DFT results

r²SCAN gives a Zn atom (bonded to 3 O and 1 H; to 3 O without the defect; 1.89 Å from the defect) at an O vacancy holding two H (charge 0; as two H on metals; the missing O was bonded to 2 In and 1 Ga; nearest metals Ga at 1.8 Å, In at 2.3 Å, Zn at 2.8 Å, In at 2.9 Å and Zn at 3.5 Å) in a-InGaZnO4 obtained at a quenching rate of 270 K ps⁻¹ (remark: not checked against measurements; a learned potential made the glass; includes a lasting rearrangement of the glass; with the core hole its sign may differ) a Zn 1s XPS binding energy shift (initial-state approximation) referenced to the mean of all Zn sites in the defect-free film of 0.36 eV and an initial-state Zn 1s core-level binding energy shift relative to the same atom in the defect-free structure of -0.33 eV.